DFT results

HSE06 predicts that a neutral Co vacancy in a sheet of CoCl3 (32-atom cell) has a CBM depth below vacuum of 7.4 eV. HSE12 gives a 2D form of Se₁₀SnZr₄ a CBM depth below vacuum of 5.2 eV. r2SCAN gives a (110)-oriented Cs₂F₆IrK surface (space group Fm3̄m, #225) (12.8 Å slab) a CBM depth below vacuum of 1.5 eV. r2SCAN+rVV10 predicts that the (010) surface of Ca2PbSnO6 (space group P21/c) (11.6 Å film) has a CBM depth below vacuum of 5.1 eV. r2SCAN predicts that a (010)-oriented MgS₃Zn₂ surface (space group Imm2, #44) (5.8 Å slab) has a CBM depth below vacuum of 3.6 eV. r2SCAN+SOC predicts that the (010) surface of Sr2GaSbP (space group P21/m) (8.8 Å film) has a CBM depth below vacuum of 3.1 eV. HISS predicts that a (100)-oriented CdPb₂SeTe₂ surface (space group C2/m, #12) (13.0 Å slab) has a CBM depth below vacuum of 3.6 eV. HSE03 predicts that a 2D form of BO₃Sb (space group P1̄, #2) (layer count 4) has a CBM depth below vacuum of 2.4 eV.